Computed values

r2SCAN+rVV10 gives the (100) surface of In3GaSe3 (Pnnm) an ionization potential (IP) of 4.80 eV.
r2SCAN+rVV10 predicts that the (010) Ca6Ag2SnTe3 surface (C2/m, #12) (remark: perhaps lowered by a distortion) has an E_surf of 0.59 J/m^2.
r²SCAN gives Ag3Pb2Ge3P6 (I-43m, #217) a shear modulus of elasticity of 34 GPa and an elastic modulus of 87 GPa.
HSE predicts that NaLaBe4N4 (I422, #97) has a computed smallest direct gap of 3.00 eV, a computed E_gap with SO coupling of 2.90 eV, a density of 3.84 g cm⁻³ and a decomposition energy ΔE_d (compound minus competing phases) of 33 meV per atom.